Relaxed structures from a DFT study of interstitial O near the interface of amorphous HfO2 on amorphous InGaZnO4

They can include metastable forms and reference structures, such as a clean host or a free molecule. Learned potentials proposed many of the starting structures, and made any amorphous part.

A periodic cell (Ga40Hf80In40O321Zn40, charge -1, net moment 1 μB), relaxed in HSE06:
521
Lattice="11 11 0 -11 11 0 0 0 26.3517" pbc="T T T"
O -4.968 8.36 0.098
O 5.982 8.447 0.12
O -3.139 11.854 0.056
O 7.866 12.037 0.055
In -9.312 9.318 0.228
In 1.692 9.341 0.257
O 4.245 5.78 0.424
O 4.341 16.737 0.403
O -5.849 11.075 0.465
O 5.137 11.104 0.502
O -7.578 8.295 0.632
Ga 0.873 4.322 0.729
O 3.381 8.295 0.703
In -1.48 2.148 0.867
O -0.604 5.607 0.904
In -1.524 13.078 0.851
Ga 1.057 15.26 0.869
Zn -5.768 13.013 1.007
Zn 5.242 13.025 1.031
O 0.18 7.974 1.123
O -0.158 16.679 1.075
O 0.151 19.083 1.118
Zn 6.938 7.401 1.527
O 7.649 9.73 1.522
Zn -4.02 7.496 1.617
O -3.349 9.687 1.554
O -3.985 16.331 1.629
O -3.818 5.407 1.692
Ga -2.071 16.39 1.713
In -6.192 9.549 1.802
In 4.855 9.546 1.817
In -1.287 20.591 1.82
In -1.3 9.506 1.881
O -10.226 10.342 1.866
O 0.728 10.302 1.877
In -9.088 12.052 1.898
O 0.791 2.846 2
O 1.825 5.355 2.008
In 1.918 12.028 1.992
Zn -3.747 11.53 2.067
Zn 7.278 11.555 2.067
O -2.198 18.254 2.131
Ga -2.006 5.485 2.24
In 3.601 6.603 2.239
O -7.338 13.149 2.229
O 0.897 13.846 2.154
O 2.026 16.28 2.19
In 3.662 17.579 2.204
O -2.211 7.411 2.339
O 3.706 13.115 2.282
O -4.359 13.384 2.356
O 6.653 13.395 2.383
Ga 0.674 17.754 2.45
Ga 0.614 6.747 2.462
O -1.704 14.731 2.504
O -1.756 3.645 2.621
O 9.265 11.859 2.632
O -1.778 11.912 2.67
O -5.655 7.74 2.776
O 5.34 7.715 2.769
O -7.773 10.459 2.834
Zn 2.928 3.763 2.927
O 3.208 10.398 2.855
Zn -4.847 15.173 2.915
Zn 6.22 15.18 2.933
O 2.023 18.86 3.015
O 1.936 7.8 3.149
Zn 3.004 14.71 3.064
O -5.139 10.811 3.402
O 5.882 10.802 3.407
O 4.475 4.867 3.498
Ga -9.337 9.616 3.537
Ga 1.624 9.592 3.596
O 4.582 15.889 3.561
O -0.55 5.9 3.652
Zn -6.74 11.923 3.721
Zn 4.274 11.863 3.743
In 0.102 3.83 3.793
Zn -2.793 13.52 3.751
In 0.127 14.987 3.822
O -0.327 17.042 3.844
O -0.739 9.291 3.942
Zn 8.181 13.421 3.854
O -0.777 20.258 3.874
O -9.783 11.604 4.11
O 1.219 11.558 4.125
In -1.859 18.464 4.412
O -3.349 5.949 4.545
In -1.909 7.579 4.532
O -3.382 16.952 4.549
O 1.975 3.992 4.622
In 10.194 11.311 4.573
In -0.817 11.384 4.589
In -5.233 7.117 4.727
In 5.803 7.14 4.726
O 2.008 14.909 4.748
Ga 6.878 10.313 4.848
O 7.309 8.583 4.93
Ga -4.159 10.335 4.857
O 3.689 6.83 4.964
O -3.755 8.593 4.999
O -4.18 14.228 5.023
O 3.658 17.84 4.969
O -0.818 13.687 5.144
O 6.815 14.229 5.074
O -0.812 2.628 5.185
O 8.193 11.627 5.235
O -2.813 11.595 5.262
O -8.962 9.415 5.404
O 3.773 12.612 5.433
O -7.246 12.683 5.413
O 2.041 9.4 5.457
In 3.62 4.826 5.565
In 3.616 15.858 5.607
Ga -3.753 4.79 5.913
Ga -3.754 15.777 5.899
Zn -5.536 13.129 6.044
Ga -8.023 8.027 6.143
In -8.988 11.598 6.078
In 2.015 11.605 6.101
Zn 5.455 13.123 6.061
Ga 3.004 8.004 6.151
O -5.369 5.599 6.341
O 6.017 11.031 6.339
O -5.027 11.058 6.334
O -5.383 16.561 6.329
O -1.091 7.488 6.47
O -0.048 10.746 6.499
O -1.148 18.498 6.454
O -0.052 21.716 6.493
O 4.745 8.459 6.747
Zn 0.379 8.788 6.75
Zn 0.33 19.761 6.727
O -6.285 8.466 6.757
Ga -0.37 3.029 6.928
Ga -0.363 14.048 6.901
Ga 7.742 11.946 7.081
Ga -3.254 11.951 7.08
O 0.056 4.739 7.441
O -2.683 4.887 7.417
O 1.81 7.412 7.398
O 0.045 15.753 7.444
O -2.692 15.88 7.411
O 1.784 18.431 7.389
Ga -6.141 10.14 7.479
Ga 4.873 10.135 7.477
O 0.99 1.9 7.595
O 3.269 4.499 7.586
Ga -1.243 6.075 7.587
O 0.995 12.923 7.591
O 3.27 15.527 7.621
Ga -1.262 17.09 7.568
Zn 5.55 6.938 7.721
Zn -5.464 6.969 7.742
O -7.885 10.701 7.698
O 3.133 10.704 7.708
O -4.519 13.222 7.705
O -1.798 13.158 7.743
O 6.472 13.211 7.717
O -1.81 2.151 7.761
Zn 1.726 5.599 8.099
O -2.553 10.592 8.106
O 8.451 10.587 8.102
Zn 1.707 16.615 8.106
In -0.61 11.386 8.429
In 10.393 11.37 8.43
O -3.83 7.288 8.707
O 7.172 7.279 8.699
O 0.58 9.528 8.832
O 0.575 20.53 8.847
In -3.198 3.439 8.924
In -3.187 14.435 8.922
Zn 2.031 2.258 9.146
O -5.275 10.399 9.053
O 5.73 10.402 9.057
Zn 2.027 13.274 9.15
Ga 4.198 4.528 9.261
O 4.51 6.423 9.273
O -0.763 6.658 9.331
In -3.455 9.195 9.279
In 7.545 9.185 9.273
Ga -8.648 9.99 9.252
Ga 2.356 9.992 9.252
Ga 4.19 15.542 9.285
O 4.503 17.44 9.292
O -0.767 17.657 9.326
Zn -5.489 12.388 9.443
Zn 5.501 12.395 9.447
O -7.064 13.678 9.542
O 3.931 13.688 9.558
O -7.391 8.905 10.02
O 3.618 8.893 9.988
O -4.897 15.469 10.014
O 6.101 15.479 10.011
O 2.389 5.404 10.123
Ga -0.115 8.32 10.057
O 2.379 16.41 10.139
Ga -0.121 19.316 10.062
O -8.849 11.468 10.274
O 2.146 11.468 10.273
O -3.817 12.951 10.291
O 7.178 12.956 10.292
O -0.904 0.912 10.393
O -0.913 11.905 10.391
In 6.324 6.589 10.546
Ga 3.147 7.137 10.543
O -2.003 3.961 10.609
In -4.68 6.597 10.556
O -1.734 9.009 10.604
O -2.015 14.953 10.625
Ga 3.14 18.141 10.561
O -1.741 20.011 10.607
Ga -1.389 5.685 10.784
Ga -1.397 16.68 10.774
O 1.364 2.757 10.936
O 1.358 13.757 10.941
O 1.376 7.907 11.067
O -4.527 8.777 11.095
O 6.462 8.774 11.088
Ga -6.095 9.849 11.09
Ga 4.899 9.855 11.066
O 1.365 18.897 11.079
O -5.962 11.674 11.296
O 5.031 11.679 11.296
In -2.664 11.685 11.387
In 8.334 11.675 11.365
Zn 0.64 11.633 11.546
Ga 1.704 4.407 11.634
O -2.834 6.432 11.617
Zn -10.351 11.623 11.552
In -7.616 12.845 11.555
In 3.375 12.847 11.565
Ga 1.68 15.41 11.647
O -2.837 17.431 11.608
Zn -4.219 14.369 11.692
Zn 6.779 14.369 11.692
O -0.011 5.203 11.901
O -6.464 6.746 11.893
O 4.545 6.734 11.883
O -0.038 16.208 11.918
O 3.5 3.917 12.139
O 3.474 14.918 12.157
In -1.136 3.249 12.468
In -2.42 8.457 12.543
In -1.167 14.269 12.511
In -2.433 19.447 12.543
O 0.288 9.977 12.572
O 0.29 20.967 12.569
O 4.187 9.428 12.734
O -6.761 9.434 12.779
Ga 4.464 5.218 12.893
Ga 1.04 8.346 12.947
O -3.073 13.182 12.91
O 7.941 13.184 12.887
Ga 4.455 16.22 12.884
O -2.891 10.52 13.032
O 8.111 10.521 13.017
Ga 1.034 19.337 12.96
O 6.182 15.545 13.145
O -0.202 1.591 13.195
O -0.227 12.59 13.187
O -4.815 15.523 13.18
O -0.617 7.494 13.344
O -8.34 12.042 13.319
O 2.649 12.048 13.333
O 2 6.722 13.438
Zn 5.479 8.238 13.399
O -0.63 18.502 13.379
Zn -5.485 8.252 13.463
O 1.977 17.709 13.454
O 1.194 3.94 13.584
O 1.148 14.939 13.59
Zn -3.24 5.81 13.706
Zn -3.262 16.811 13.746
O -3.775 7.647 13.829
O 7.186 7.629 13.792
Zn 10.278 10.75 13.945
O -1.602 4.619 13.986
Zn -0.716 10.754 13.96
O -1.646 15.632 14.032
Hf 0.225 5.74 14.118
Zn 3.275 10.332 14.133
Zn -7.706 10.351 14.144
Hf 0.199 16.739 14.144
Hf 1.464 2.15 14.466
Hf 1.424 13.142 14.463
Hf 7.44 12.008 14.622
O 4.244 5.518 14.718
O 1.825 8.878 14.737
Hf -3.555 11.99 14.658
O 4.243 16.529 14.707
O 1.871 19.882 14.728
O -5.323 13.26 15.112
O 5.662 13.313 15.068
Hf 2.976 7.16 15.245
O 4.681 8.243 15.236
O -6.286 8.206 15.308
Hf 2.977 18.146 15.252
O -2 10.938 15.408
O 8.982 10.921 15.394
Hf -5.346 15.24 15.404
Hf 5.673 15.276 15.398
O -10.309 11.344 15.506
O 0.685 11.355 15.529
O -3.643 5.213 15.659
O 6.07 10.905 15.666
O -2.556 13.394 15.745
O 8.462 13.386 15.712
O -3.699 16.252 15.749
O 1.644 5.683 15.812
O -4.874 10.839 15.757
O 2.855 13.646 15.85
O 1.623 16.678 15.817
O 0.137 2.816 15.93
O -0.793 6.029 15.904
O -8.088 13.635 15.858
O 0.094 13.845 15.924
O -0.818 17.02 15.948
O 3.388 10.742 16.047
O -7.615 10.764 16.056
Hf -1.808 4.299 16.196
Hf -1.836 15.295 16.264
Hf 4.495 12.321 16.501
Hf -0.969 1.198 16.561
Hf -0.97 12.202 16.617
Hf -6.431 12.271 16.581
O 7.532 8.341 16.709
Hf 5.771 9.123 16.684
Hf 1.29 9.743 16.702
Hf -9.653 9.766 16.688
Hf -5.158 9.019 16.754
O -3.488 8.03 16.913
O 2.405 7.873 17.117
O -0.19 8.261 17.122
O 2.408 18.864 17.125
O -0.168 19.312 17.054
O -5.623 15.256 17.339
O 5.391 15.307 17.334
Hf 0.61 6.415 17.434
Hf 0.598 17.452 17.434
Hf 1.799 3.356 17.493
Hf 1.705 14.355 17.486
O -0.099 4.343 17.648
O -0.201 15.294 17.731
O 5.101 7.44 17.81
O -0.547 10.592 17.81
O 10.481 10.635 17.799
O -5.908 7.416 17.914
Hf -1.982 19.896 17.936
O -2.688 4.636 17.956
O 5.796 12.493 18.02
O -2.75 15.621 18.035
Hf -1.963 8.738 18.122
O -5.07 12.478 18.105
Hf -4.365 17.088 18.083
Hf -4.274 6.099 18.169
O -1.635 2.014 18.289
O -8.733 10.271 18.345
O 2.254 10.256 18.329
O -1.721 12.962 18.327
O -7.482 13.243 18.27
O 3.428 13.331 18.271
O 2.107 5.165 18.546
O -5.915 9.918 18.498
O 5.098 9.928 18.496
O -3.069 10.354 18.546
O 7.973 10.509 18.539
O 1.002 12.875 18.535
O 2.055 16.164 18.545
O 1.075 1.981 18.659
Hf -7.479 8.49 19.016
Hf 3.525 8.531 18.983
O -2.927 18.297 18.967
O -2.894 7.181 19.195
Hf -5.676 14.229 19.221
Hf 5.175 14.227 19.153
O -0.408 17.2 19.232
Hf -1.167 3.795 19.302
O -0.442 6.119 19.306
Hf -1.315 14.783 19.384
O 1.633 7.775 19.647
Hf -1.348 11.401 19.647
Hf 9.644 11.446 19.633
O -5.26 16.375 19.626
O -5.191 5.284 19.703
Hf -4.712 11.131 19.72
Hf 6.277 11.263 19.731
Hf 2.512 11.843 19.668
Hf -8.401 11.857 19.671
O 1.649 18.796 19.676
O -1.063 19.945 19.893
O -1.052 8.961 19.959
O 6.8 13.502 20.155
O -4.003 13.882 20.246
Hf 1.343 5.783 20.358
O -6.322 12.315 20.4
O 4.518 12.275 20.357
Hf 1.311 16.766 20.376
O -2.383 4.759 20.542
O 4.215 7.608 20.617
O -7.984 9.94 20.601
O 2.975 9.929 20.591
O -10.486 11.176 20.582
O 0.51 11.15 20.587
Hf -1.75 17.977 20.617
O 0.434 4.026 20.7
O -6.776 7.579 20.657
O 0.391 15.023 20.706
O -2.227 15.988 20.742
O -1.289 2.203 20.752
O -1.266 13.165 20.751
O -6.85 14.828 20.773
O 4.135 14.825 20.799
Hf -1.77 6.667 20.908
O -2.94 11.156 20.901
O 8.076 11.202 20.906
Hf 0.772 9.118 21.011
Hf 0.791 20.146 21.022
O -5.028 9.849 21.416
O 5.966 9.912 21.383
O -8.687 12.979 21.375
O 2.226 12.99 21.377
Hf 4.559 5.733 21.532
Hf 4.611 16.71 21.609
Hf -3.523 3.542 21.731
O 0.13 7.026 21.721
O 0.082 18.051 21.693
Hf 0.411 2.217 21.846
O -3.131 7.786 21.837
Hf 0.35 13.245 21.931
O -3.034 18.816 21.9
O 2.48 5.929 21.979
Hf -3.407 14.775 21.964
O 2.478 16.937 21.979
Hf 4.152 9.245 22.246
O -4.627 16.352 22.17
O -4.533 5.199 22.275
Hf -6.842 9.212 22.258
Hf -6.831 13.348 22.333
Hf 4.089 13.313 22.318
Hf -3.109 9.723 22.357
Hf 7.885 9.815 22.372
O -0.933 9.521 22.54
O -0.94 20.592 22.519
O 2.049 8.695 22.574
O 2.042 19.683 22.564
O -6.934 11.221 22.827
O 4.041 11.213 22.845
O -2.075 5.636 22.861
O 6.122 13.418 22.876
O -4.783 13.499 22.953
O -5.949 7.368 23.091
O 4.975 7.41 23.081
O -2.345 2.913 23.245
O 4.113 4.285 23.201
O 4.103 15.275 23.212
O -2.143 13.743 23.26
O 0.621 0.815 23.427
Hf 1.492 6.981 23.443
O -2.55 16.288 23.375
O 0.369 3.375 23.499
O 0.615 11.785 23.466
Hf -3.965 17.812 23.512
Hf 1.441 17.974 23.458
Hf -3.78 6.694 23.557
O 0.462 14.37 23.604
O 7.013 8.925 24.002
O -2.477 11.04 23.963
O 8.494 11.132 23.974
O -3.738 8.715 24.082
Hf -1.326 4.395 24.331
O -7.746 13.092 24.276
O 3.245 13.08 24.291
Hf -0.583 10.369 24.35
Hf 10.39 10.419 24.353
O -7.073 9.258 24.476
O 3.872 9.276 24.535
O -4.882 11.204 24.543
Hf -3.574 12.784 24.485
Hf -1.293 15.259 24.516
O -0.061 17.047 24.507
O 0.059 6.02 24.572
O 6.09 11.343 24.618
Hf 7.281 12.989 24.582
O 2.9 6.355 24.672
O 2.88 17.352 24.686
O -5.139 5.818 24.876
O 5.842 5.859 24.923
O 0.61 8.619 24.894
Hf -6.884 11.225 24.861
Hf 4.107 11.229 24.897
O 0.602 19.618 24.859
Hf 1.197 2.062 24.983
Hf 1.218 13.026 25.052
Hf 3.964 4.381 25.177
Hf 4.015 15.343 25.181
O -2.78 18.301 25.183
O -2.532 6.309 25.273
Hf -6.475 7.408 25.304
Hf 4.495 7.436 25.377
O -2.762 3.576 25.616
O -2.762 14.232 25.676
Hf -3.736 9.926 25.794
Hf 7.281 10.009 25.777
O -5.541 14.128 25.808
O 5.56 14.074 25.752
O -0.215 0.835 25.881
O -0.266 3.352 25.928
Hf -0.864 7.244 25.866
O -1.713 9.192 25.871
O 9.348 9.398 25.903
O -0.257 11.762 25.889
Hf -0.895 18.229 25.928
O 2.236 3.682 25.993
O -8.637 11.376 26.097
O -0.172 14.296 26.09
O 2.335 14.618 26.063
O -2.118 16.531 26.09
Zn -4.127 4.837 26.231
O 2.351 11.395 26.155
Zn -4.167 15.645 26.158
